Simulation summary

Q: What does DFT-PBEsol give for the (010) surface of Cu7Zn2Ga2 in Imm2 (5.4 Å film) (remark: doubtful)?
A: The electronic density of states near the Fermi level (within about 0.2 eV) is 0.420 states/eV per atom.

Q: What does PBEsol+U give for the (100) surface plane of PrRh₂Si₂ in I4/mmm, No. 139 (film thickness 4.0 Å)?
A: The electronic density of states near the Fermi level (within about 0.2 eV) is 0.729 states/eV per atom, the degree of spin polarisation around EF is 10.75 % and the maximum spin magnetic moment on a single atom is 1.959 Bohr magnetons.

Q: What does DFT-PBEsol give for the (111) surface plane of AuCu3-type uranium trialuminide (film thickness 12.2 Å) (remark: not the ground state; doubtful)?
A: The electronic density of states near the Fermi level (within about 0.2 eV) is 1.917 states/eV per atom, the degree of spin polarisation around EF is 20.98 % and the maximum spin magnetic moment on a single atom is 2.194 Bohr magnetons.

Task: estimate the DFT-HSE06 result for Ru4PdSi5 in P4/mmm.
Answer: electronic density of states near the Fermi level (within about 0.2 eV) 0.141 states/eV per atom

Task: estimate the PBEsol+SOC result for the (100) surface of TaCo4Al3 in I4/mmm (4.1 Å film).
Answer: electronic density of states near the Fermi level (within about 0.2 eV) 0.942 states/eV per atom and maximum spin magnetic moment on a single atom 0.000 Bohr magnetons

Task: estimate the DFT-HSE06 result for the (101̄1) surface plane of Al₇Ta₆ in R3̄m, No. 166 (film thickness 4.4 Å).
Answer: electronic density of states near the Fermi level (within about 0.2 eV) 0.508 states/eV per atom

Q: What does BEEF-vdW give for the (100) surface plane of Fe₂Ni₃Pt₂ in C2/m, No. 12 (film thickness 12.2 Å)?
A: The electronic density of states near the Fermi level (within about 0.2 eV) is 0.949 states/eV per atom, the degree of spin polarisation around EF is -67.30 % and the maximum spin magnetic moment on a single atom is 3.036 Bohr magnetons.

Task: estimate the r2SCAN+SOC result for ZrNi5B2 in Immm.
Answer: electronic density of states near the Fermi level (within about 0.2 eV) 0.412 states/eV per atom

Q: What does DFT-r2SCAN give for the (110) surface of Hf3MoRu2 in P4/mmm (9.1 Å film)?
A: The electronic density of states near the Fermi level (within about 0.2 eV) is 0.969 states/eV per atom.

Q: What does SCAN+rVV10 give for the (100) surface plane of AuCaGa in C2/m, No. 12 (film thickness 7.7 Å)?
A: The electronic density of states near the Fermi level (within about 0.2 eV) is 0.621 states/eV per atom.

Task: estimate the DFT-PBEsol result for the (010) surface plane of O₃TiV in P2₁/m, No. 11 (film thickness 10.1 Å) (remark: doubtful: the cell isn't fully relaxed).
Answer: electronic density of states near the Fermi level (within about 0.2 eV) 0.464 states/eV per atom, degree of spin polarisation around EF -4.86 % and maximum spin magnetic moment on a single atom 0.556 Bohr magnetons

Task: estimate the DFT-r2SCAN result for a thin film exposing the (010) face of Al₄CoTi (ca. 10 Å thick, in the ordered crystal's own setting, outermost Al sites occupied by Ge).
Answer: electronic density of states near the Fermi level (within about 0.2 eV) 0.537 states/eV per atom